DFT results

HSE06+rVV10 on r2SCAN+rVV10 geometries predicts that one Pb atom on a free-standing trigonal-prismatic (1H) MoTe2 monolayer missing one Te atom from its upper face (remark: not checked against measurements; assumes that the spin changes freely) has an Eb(top→bottom) through the sheet, referenced to the landing site of 4.81 eV and a through-layer migration barrier for an atom landing on the lower face, relative to its landing site of 2.30 eV.